According to DFT (r2SCAN), a neutral F interstitial in K3Ta2NbO9 (Cmmm) (30-atom cell) has a net spin magnetisation per cell of 1 μ_B and a highest spin moment of any atom of 0.692 μ_B. According to DFT (r2SCAN), Se substituting for Ti in ilmenite NiTiO3 (R-3) (1 in 8) (remark: not the ground state) has a net spin magnetisation per cell of 16 μ_B and a highest spin moment of any atom of 1.672 μ_B.